formula & case & theory & remark & initial-state O 1s core-level binding energy shift relative to the O average in the defect-free film [eV] & O 1s binding energy shift in the initial-state approximation, relative to the same atom without the defect [eV] \\
\hline
amorphous In-Zn oxide (In:Zn = 1:5) & O atom (bonded to 4 Zn; 2.65 Å from the defect) at an O vacancy with one H 3.5 Å away (charge -1; as H on metal; the missing O was bonded to 1 In and 3 Zn; the metals nearest to the vacant site are In at 1.6 Å, Zn at 1.9 Å, Zn at 2.6 Å, Zn at 2.6 Å and Zn at 3.0 Å) & r²SCAN & not checked against measurements; a learned potential made the glass; metals trap two of the electrons, and in HSE06 such forms are almost never as stable as charge +1; includes a lasting rearrangement of the glass; without the cell's charged background, about 0.2 eV higher per unit of positive charge; with the core hole its sign may differ & 0.49 & 0.46 \\
amorphous mixed oxide of indium, gallium and zinc in the atomic proportions 2:3:1 & O atom (bonded to 2 In and 1 Ga; 2.79 Å from the defect) at an O vacancy with one H 2.6 Å away (charge -1; as H on metal; the missing O was bonded to 3 In; the metals nearest to the vacant site are In at 1.5 Å, In at 2.0 Å, In at 2.3 Å, Ga at 3.1 Å and Zn at 3.2 Å) & r²SCAN & not checked against measurements; a learned potential made the glass; metals trap two of the electrons, and in HSE06 such forms are almost never as stable as charge +1; without the cell's charged background, about 0.2 eV higher per unit of positive charge; with the core hole its sign may differ & -0.42 & -0.07 \\
amorphous indium-gallium oxide (3:1 In:Ga) & O atom (bonded to 3 In and 1 Ga; 2.91 Å from the defect) (the higher in shift of 2 such) at an O vacancy holding one H (charge +1; as H on metal; the missing O was bonded to 4 In; nearest metals In at 2.2 Å, In at 2.4 Å, In at 2.6 Å, In at 2.7 Å and Ga at 2.9 Å) & r²SCAN & not checked against measurements; a learned potential made the glass; without the cell's charged background, about 0.2 eV higher per unit of positive charge; with the core hole its sign may differ & 0.30 & 0.13 \\
amorphous indium-zinc oxide (1:2 In:Zn) & O atom (bonded to 2 In and 2 Zn; 3.35 Å from the defect) at an O vacancy with one H 2.6 Å away (charge -1; as H on metal; the missing O was bonded to 2 In and 1 Zn; the metals nearest to the vacant site are Zn at 1.7 Å, In at 1.7 Å, In at 1.9 Å, In at 3.2 Å and Zn at 3.7 Å) & r²SCAN & not checked against measurements; a learned potential made the glass; metals trap two of the electrons, and in HSE06 such forms are almost never as stable as charge +1; without the cell's charged background, about 0.2 eV higher per unit of positive charge; with the core hole its sign may differ & 0.29 & 0.19 \\
amorphous In-Ga oxide (In:Ga = 1:2) & O atom (bonded to 2 In and 1 Ga; 3.97 Å from the defect) at interstitial H (charge -1; as H on metal; nearest metals In at 1.8 Å, In at 1.9 Å, Ga at 2.6 Å, Ga at 3.0 Å and Ga at 3.1 Å) & r²SCAN & not checked against measurements; a learned potential made the glass; usually not the lowest form at this charge; includes a lasting rearrangement of the glass; without the cell's charged background, about 0.2 eV higher per unit of positive charge; with the core hole its sign may differ & 0.02 & 0.02 \\
amorphous In-Ga-Zn oxide (In:Ga:Zn = 3:1:1) & O atom (bonded to 3 In; 2.67 Å from the defect) at an O vacancy with one H 2.9 Å away (charge -1; as H on metal; the missing O was bonded to 2 In, 1 Ga and 1 Zn; the metals nearest to the vacant site are In at 1.4 Å, Ga at 1.7 Å, In at 2.5 Å, Zn at 2.5 Å and In at 3.6 Å) & r²SCAN & not checked against measurements; a learned potential made the glass; metals trap two of the electrons, and in HSE06 such forms are almost never as stable as charge +1; without the cell's charged background, about 0.2 eV higher per unit of positive charge; with the core hole its sign may differ & -0.26 & 0.23 \\
amorphous In-Ga-Zn oxide (In:Ga:Zn = 2:1:1) & O atom (bonded to 1 In and 2 Ga; 3.49 Å from the defect) at an O vacancy holding one H (charge -1; as H on metal; the missing O was bonded to 1 In, 1 Ga and 1 Zn; nearest metals Ga at 1.5 Å, In at 1.9 Å, Zn at 2.4 Å, Ga at 3.4 Å and Ga at 3.6 Å) & r²SCAN & not checked against measurements; a learned potential made the glass; it may ionize in a larger cell; metals trap two of the electrons, and in HSE06 such forms are almost never as stable as charge +1; without the cell's charged background, about 0.2 eV higher per unit of positive charge; with the core hole its sign may differ & 0.44 & 0.03 \\
amorphous In-Ga-Zn oxide (In:Ga:Zn = 2:1:2) & O atom (bonded to 3 In and 1 Ga; 3.13 Å from the defect) at an O vacancy (charge +2; the missing O was bonded to 2 In and 1 Ga; nearest metals Ga at 2.0 Å, In at 2.2 Å, In at 2.5 Å, Ga at 3.3 Å and Zn at 3.6 Å) & r²SCAN & not checked against measurements; a learned potential made the glass; includes a lasting rearrangement of the glass; without the cell's charged background, about 0.2 eV higher per unit of positive charge; with the core hole its sign may differ & 0.35 & 0.30 \\
amorphous indium-gallium oxide (1:5 In:Ga) & O atom (bonded to 1 In and 2 Ga; 3.56 Å from the defect) at interstitial H (charge -1; as a hydroxyl; nearest metals Ga at 2.6 Å, In at 2.7 Å, Ga at 2.8 Å, Ga at 2.9 Å and Ga at 3.2 Å) & r²SCAN & not checked against measurements; a learned potential made the glass; metals trap two of the electrons, and in HSE06 such forms are almost never as stable as charge +1; includes a lasting rearrangement of the glass; without the cell's charged background, about 0.2 eV higher per unit of positive charge; with the core hole its sign may differ & -0.62 & 0.00 \\
amorphous mixed oxide of indium, gallium and zinc in the atomic proportions 5:1:6 & O atom (bonded to 3 In; 3.53 Å from the defect) at interstitial H (charge -1; as H on metal; nearest metals Zn at 1.6 Å, In at 2.0 Å, In at 3.3 Å, In at 3.3 Å and Zn at 3.4 Å) & r²SCAN & not checked against measurements; a learned potential made the glass; usually not the lowest form at this charge; without the cell's charged background, about 0.2 eV higher per unit of positive charge; with the core hole its sign may differ & -0.18 & 0.12 \\
amorphous Ga-Zn oxide (Ga:Zn = 2:1) & O atom (bonded to 2 Ga and 1 Zn; 2.57 Å from the defect) at an O vacancy (charge 0; the missing O was bonded to 2 Ga and 2 Zn; nearest metals Zn at 2.1 Å, Ga at 2.2 Å, Ga at 2.2 Å, Zn at 2.3 Å and Ga at 3.5 Å) & r²SCAN & not checked against measurements; a learned potential made the glass; with the core hole its sign may differ & 0.41 & 0.16 \\
amorphous mixed oxide of indium, gallium and zinc in the atomic proportions 1:3:6 & O atom (bonded to 1 In and 3 Zn; to 1 In, 1 Ga and 2 Zn without the defect; 3.60 Å from the defect) at an O vacancy (charge 0; the missing O was bonded to 2 Ga and 1 Zn; nearest metals Ga at 1.0 Å, Ga at 2.0 Å, Zn at 2.4 Å, Zn at 3.1 Å and Zn at 3.6 Å) & r²SCAN & not checked against measurements; a learned potential made the glass; with the core hole its sign may differ & -0.09 & -0.51 \\
amorphous indium-gallium oxide (2:1 In:Ga) & O atom (neighbours Ga at 1.88 Å (which has 5 O), In at 2.11 Å (6 O), In at 2.11 Å (6 O); 3.14 Å from the defect) at interstitial H (charge -1; as H on metal; nearest metals In at 1.8 Å, Ga at 2.5 Å, Ga at 2.8 Å, Ga at 2.9 Å and Ga at 3.0 Å) & r²SCAN & not checked against measurements; a learned potential made the glass; usually not the lowest form at this charge; includes a lasting rearrangement of the glass; without the cell's charged background, about 0.2 eV higher per unit of positive charge; with the core hole its sign may differ & -0.46 & -0.55 \\
non-crystalline In₂O₃ & O atom (bonded to 4 In; 4.00 Å from the defect) at interstitial H (charge -1; as a hydroxyl; nearest metals In at 2.6 Å, In at 2.7 Å, In at 2.7 Å, In at 2.9 Å and In at 3.5 Å) & r²SCAN & not checked against measurements; a learned potential made the glass; it may ionize in a larger cell; metals trap two of the electrons, and in HSE06 such forms are almost never as stable as charge +1; includes a lasting rearrangement of the glass; without the cell's charged background, about 0.2 eV higher per unit of positive charge; with the core hole its sign may differ & -0.21 & -0.24 \\
amorphous mixed oxide of indium, gallium and zinc in the atomic proportions 3:2:1 & O atom (bonded to 1 In, 1 Ga and 1 Zn; to 2 In and 1 Ga without the defect; 3.66 Å from the defect) at interstitial H (charge -1; as a hydroxyl; nearest metals Ga at 2.3 Å, Ga at 2.6 Å, Zn at 2.6 Å, Ga at 2.7 Å and In at 2.9 Å) & r²SCAN & not checked against measurements; a learned potential made the glass; it may ionize in a larger cell; metals trap two of the electrons, and in HSE06 such forms are almost never as stable as charge +1; without the cell's charged background, about 0.2 eV higher per unit of positive charge; with the core hole its sign may differ & -0.64 & -0.72 \\
amorphous mixed oxide of indium, gallium and zinc in the atomic proportions 4:1:1 & O atom (bonded to 3 In and 1 Ga; to 2 In and 1 Ga without the defect; 3.44 Å from the defect) at interstitial H (charge +1; as a hydroxyl; nearest metals Ga at 2.7 Å, In at 2.7 Å, In at 2.8 Å, In at 2.9 Å and In at 3.0 Å) & r²SCAN & not checked against measurements; a learned potential made the glass; includes a lasting rearrangement of the glass; without the cell's charged background, about 0.2 eV higher per unit of positive charge; with the core hole its sign may differ & 0.44 & 0.52 \\
amorphous indium-gallium oxide (1:1 In:Ga) & O atom (bonded to 2 In and 1 Ga; to 3 In and 1 Ga without the defect; 2.88 Å from the defect) at an O vacancy holding one H (charge -1; as H on metal; the missing O was bonded to 1 In and 2 Ga; nearest metals Ga at 1.7 Å, In at 2.0 Å, Ga at 3.0 Å, Ga at 3.5 Å and Ga at 3.5 Å) & r²SCAN & not checked against measurements; a learned potential made the glass; it may ionize in a larger cell; metals trap two of the electrons, and in HSE06 such forms are almost never as stable as charge +1; includes a lasting rearrangement of the glass; without the cell's charged background, about 0.2 eV higher per unit of positive charge; with the core hole its sign may differ & -0.12 & -0.49 \\
amorphous In-Ga-Zn oxide (In:Ga:Zn = 1:2:1) & O atom (bonded to 1 In and 2 Ga; 3.12 Å from the defect) at an O vacancy holding one H (charge -1; as H on metal; the missing O was bonded to 1 In, 1 Ga and 1 Zn; nearest metals In at 1.6 Å, Zn at 1.9 Å, Ga at 2.1 Å, Ga at 3.1 Å and Ga at 3.3 Å) & r²SCAN & not checked against measurements; a learned potential made the glass; it may ionize in a larger cell; metals trap two of the electrons, and in HSE06 such forms are almost never as stable as charge +1; includes a lasting rearrangement of the glass; without the cell's charged background, about 0.2 eV higher per unit of positive charge; with the core hole its sign may differ & -0.08 & 0.08 \\
amorphous In-Ga-Zn oxide (In:Ga:Zn = 3:1:2) & O atom (bonded to 1 Ga and 3 Zn; 3.91 Å from the defect) at an O vacancy (charge 0; the missing O was bonded to 3 In; nearest metals In at 1.9 Å, In at 1.9 Å, In at 2.3 Å, Zn at 3.5 Å and Zn at 3.5 Å) & r²SCAN & not checked against measurements; a learned potential made the glass; with the core hole its sign may differ & -0.30 & -0.03 \\
amorphous gallium-zinc oxide (1:5 Ga:Zn) & O atom (bonded to 1 Ga and 2 Zn; 2.83 Å from the defect) at interstitial H (charge +1; as a hydroxyl; nearest metals Zn at 2.5 Å, Ga at 2.5 Å, Zn at 2.5 Å, Zn at 2.6 Å and Zn at 2.7 Å) & r²SCAN & not checked against measurements; a learned potential made the glass; without the cell's charged background, about 0.2 eV higher per unit of positive charge; with the core hole its sign may differ & -0.25 & 0.22 \\
amorphous mixed oxide of indium, gallium and zinc in the atomic proportions 1:1:2 & O atom (bonded to 4 Zn; 3.78 Å from the defect) at an O vacancy holding one H (charge +1; as H on metal; the missing O was bonded to 2 Ga and 1 Zn; nearest metals Ga at 1.8 Å, Zn at 2.2 Å, Ga at 2.9 Å, Zn at 3.1 Å and Zn at 3.2 Å) & r²SCAN & not checked against measurements; a learned potential made the glass; includes a lasting rearrangement of the glass; without the cell's charged background, about 0.2 eV higher per unit of positive charge; with the core hole its sign may differ & -0.29 & -0.02 \\
amorphous mixed oxide of indium, gallium and zinc in the atomic proportions 1:1:4 & O atom (bonded to 1 Ga and 2 Zn; 3.24 Å from the defect) at interstitial H (charge +1; as a hydroxyl; nearest metals Zn at 2.4 Å, In at 2.5 Å, Zn at 2.5 Å, In at 2.6 Å and Zn at 2.7 Å) & r²SCAN & not checked against measurements; a learned potential made the glass; includes a lasting rearrangement of the glass; without the cell's charged background, about 0.2 eV higher per unit of positive charge; with the core hole its sign may differ & 0.12 & 0.00 \\
amorphous mixed oxide of indium, gallium and zinc in the atomic proportions 5:1:3 & O atom (bonded to 4 In; 2.89 Å from the defect) at an O vacancy (charge 0; the missing O was bonded to 2 In and 2 Zn; nearest metals Zn at 1.6 Å, Zn at 1.7 Å, In at 2.0 Å, In at 2.3 Å and Ga at 3.3 Å) & r²SCAN & not checked against measurements; a learned potential made the glass; the structure isn't a minimum in HSE06; with the core hole its sign may differ & 0.38 & 0.12 \\
amorphous gallium-zinc oxide (1:1 Ga:Zn) & O atom (bonded to 2 Ga and 2 Zn; 3.31 Å from the defect) at interstitial H (charge +1; as a hydroxyl; nearest metals Zn at 2.3 Å, Ga at 2.6 Å, Ga at 2.6 Å, Zn at 2.6 Å and Zn at 2.7 Å) & r²SCAN & not checked against measurements; a learned potential made the glass; without the cell's charged background, about 0.2 eV higher per unit of positive charge; with the core hole its sign may differ & 0.65 & 0.14 \\